Calculated properties

We ran LAK on r²SCAN geometries on the O atom (of those within 4 Å) whose 1s level changes most at an O vacancy holding two H (charge 0) in a-InGaZnO (In:Ga:Zn = 1:3:2) (remark: such values missed their lab check; a learned potential made the glass; some sites aren't minima in HSE06; some sites include a lasting rearrangement of the glass) and found that its site-averaged magnitude of C_Q for ¹⁷O (8 sites) is 3.96 MHz, its minimum magnitude of the ¹⁷O quadrupolar coupling constant C_Q over 8 sites is 2.56 MHz, its largest absolute ¹⁷O NQCC (C_Q) of 8 oxygen sites is 5.15 MHz and its 1σ scatter of absolute ¹⁷O C_Q values over 8 sites is 0.93 MHz.

When a hydroxyl's O at interstitial H (charge +1) in a-InGaZnO (In:Ga:Zn = 3:1:1) is calculated with LAK on r²SCAN geometries (remark: such values missed their lab check; a learned potential made the glass; some sites aren't minima in HSE06; some sites include a lasting rearrangement of the glass), the site-averaged magnitude of C_Q for ¹⁷O (32 sites) is 5.62 MHz, the minimum magnitude of the ¹⁷O quadrupolar coupling constant C_Q over 32 sites is 3.65 MHz, the largest absolute ¹⁷O NQCC (C_Q) of 32 oxygen sites is 7.31 MHz, the 1σ scatter of absolute ¹⁷O C_Q values over 32 sites is 0.96 MHz, the mean absolute ¹⁷O NQCC (C_Q) for the 5 sites with a first coordination shell of 2 In and 1 Zn is 6.00 MHz and the mean abs(C_Q) of ¹⁷O over 13 sites coordinated by 3 In is 5.54 MHz.